DFT results

## In$_{3}$B$_{2}$NAs$_{4}$ (R3m, #160)
HSE06 results
DOS near E$_{F}$ (about ±0.2 eV): 0.077 states/eV per atom

## GaZnLa (Ima2, #46)
vdW-DF2 results
DOS near E$_{F}$ (about ±0.2 eV): 0.504 states/eV per atom

## copper germanium telluride (Cu$_{2}$GeTe$_{3}$) (Imm2, #44), -2.25% uniaxial strain along [001], other dimensions held
PBEsol results
DOS near E$_{F}$ (about ±0.2 eV): 0.172 states/eV per atom
E$_{strain}$: 3.173 meV per atom
stress along the uniaxial loading direction (positive for tension): -1.747 GPa

## NbTaAsP (Pmm2, #25), -1% biaxial strain in the (001) plane
HSE12s results
DOS near E$_{F}$ (about ±0.2 eV): 0.095 states/eV per atom
E$_{strain}$: 4.191 meV per atom
mean biaxial stress (tension positive): -4.038 GPa

## Ti2CuC (P63/mmc)
r2SCAN+SOC results
DOS near E$_{F}$ (about ±0.2 eV): 0.901 states/eV per atom

## Sn$_{4}$CuPd$_{2}$ (R$\bar{3}$m, #166), +1.6% biaxial strain in the (10-10) plane
PBEsol results
DOS near E$_{F}$ (about ±0.2 eV): 0.379 states/eV per atom
E$_{strain}$: 3.725 meV per atom
mean biaxial stress (tension positive): 1.800 GPa

## diyttrium carbide electride, +0.8% biaxial strain in the (0001) plane
r2SCAN results
DOS near E$_{F}$ (about ±0.2 eV): 0.779 states/eV per atom
mean Fermi velocity ⟨v$_{F}$⟩: 2.198 10⁵ m/s
E$_{strain}$: 1.741 meV per atom
mean biaxial stress (tension positive): 1.509 GPa

## LuCa$_{2}$S$_{3}$ (P$\bar{3}$m1, #164)
PBEsol results
DOS near E$_{F}$ (about ±0.2 eV): 0.205 states/eV per atom
modulus of rigidity (Hill average): 51.21 GPa
VRH Young's modulus: 125.4 GPa
second-order elastic constant C$_{11}$: 140.7 GPa
second-order elastic constant C$_{12}$: 35.74 GPa
second-order elastic constant C$_{13}$: 50.18 GPa